compound, symmetry, functional, result
DyCu4In, F-43m, r²SCAN, partial DOS of Dy 5d states at EF per eV and Dy atom 0.070; partial DOS of Cu 3d states at EF per eV and Cu atom 0.013; partial DOS of In 5s states at EF per eV and In atom 0.00; partial DOS of In 5p states at EF per eV and In atom 0.098
PrRuSi, "P4/nmm, tetragonal", r²SCAN, partial DOS of Pr 5d states at EF per eV and Pr atom 1.04; partial DOS of Ru 4d states at EF per eV and Ru atom 0.47; partial DOS of Si 3p states at EF per eV and Si atom 0.24
Ti₂RhIr, "Cmmm, orthorhombic", r²SCAN, partial DOS of Ti 3d states at EF per eV and Ti atom 1.46; partial DOS of Rh 4d states at EF per eV and Rh atom 0.56; partial DOS of Ir 5d states at EF per eV and Ir atom 0.30
La₂PdSi₂, "C2/m, monoclinic", r²SCAN, partial DOS of La 5d states at EF per eV and La atom 0.65; partial DOS of La 4f states at EF per eV and La atom 0.052; partial DOS of Pd 4d states at EF per eV and Pd atom 0.14; partial DOS of Si 3p states at EF per eV and Si atom 0.19
Fe₃Ni₇, "C2/m, monoclinic", r²SCAN, partial DOS of Fe 3d states at EF per eV and Fe atom 0.40; partial DOS of Ni 3d states at EF per eV and Ni atom 0.56
HfZrInC, "R3m, rhombohedral", r²SCAN, partial DOS of Hf 5d states at EF per eV and Hf atom 0.27; partial DOS of Zr 4d states at EF per eV and Zr atom 0.39; partial DOS of In 5s states at EF per eV and In atom 0.034; partial DOS of In 5p states at EF per eV and In atom 0.13; partial DOS of C 2p states at EF per eV and C atom 0.031
ScMnNiP₂, "I-4m2, tetragonal", r²SCAN, partial DOS of Sc 3d states at EF per eV and Sc atom 0.45; partial DOS of Mn 3d states at EF per eV and Mn atom 0.54; partial DOS of Ni 3d states at EF per eV and Ni atom 0.30; partial DOS of P 3p states at EF per eV and P atom 0.092
Ba₆Pd₃Ag, "P2₁/m, monoclinic", r²SCAN, partial DOS of Ba 5d states at EF per eV and Ba atom 0.73; partial DOS of Pd 4d states at EF per eV and Pd atom 0.046; partial DOS of Ag 4d states at EF per eV and Ag atom 0.021
Ca6ZnIn, I4/mmm, r²SCAN, partial DOS of Ca 3d states at EF per eV and Ca atom 0.50; partial DOS of Zn 3d states at EF per eV and Zn atom 0.006; partial DOS of In 5s states at EF per eV and In atom 0.032; partial DOS of In 5p states at EF per eV and In atom 0.59
ZrPd₁₂Sn₃, "P4/mmm, tetragonal", r²SCAN, partial DOS of Zr 4d states at EF per eV and Zr atom 0.34; partial DOS of Pd 4d states at EF per eV and Pd atom 0.12; partial DOS of Sn 5s states at EF per eV and Sn atom 0.047; partial DOS of Sn 5p states at EF per eV and Sn atom 0.33
Ti₃Rh, "Cmcm, orthorhombic", r²SCAN, partial DOS of Ti 3d states at EF per eV and Ti atom 0.66; partial DOS of Rh 4d states at EF per eV and Rh atom 0.14
La₃PS₂, "Immm, orthorhombic", r²SCAN+rVV10, partial DOS of La 5d states at EF per eV and La atom 0.60; partial DOS of La 4f states at EF per eV and La atom 0.12; partial DOS of P 3p states at EF per eV and P atom 0.076; partial DOS of S 3p states at EF per eV and S atom 0.051
Ba₂YZrO₆, "Fm-3m, cubic", r²SCAN, partial DOS of Ba 5d states at EF per eV and Ba atom 0.045; partial DOS of Y 4d states at EF per eV and Y atom 0.020; partial DOS of Zr 4d states at EF per eV and Zr atom 0.012; partial DOS of O 2p states at EF per eV and O atom 0.80
Ti₃ZnC, "Pm-3m, cubic", r²SCAN, partial DOS of Ti 3d states at EF per eV and Ti atom 0.93; partial DOS of Zn 3d states at EF per eV and Zn atom 0.025; partial DOS of C 2p states at EF per eV and C atom 0.042
Nb₂V₃Si, "P6₃/mmc, hexagonal", r²SCAN, partial DOS of Nb 4d states at EF per eV and Nb atom 0.65; partial DOS of V 3d states at EF per eV and V atom 0.93; partial DOS of Si 3p states at EF per eV and Si atom 0.20
LaRhAu₂, "C2/c, monoclinic", r²SCAN, partial DOS of La 5d states at EF per eV and La atom 0.41; partial DOS of La 4f states at EF per eV and La atom 0.043; partial DOS of Rh 4d states at EF per eV and Rh atom 0.41; partial DOS of Au 5d states at EF per eV and Au atom 0.070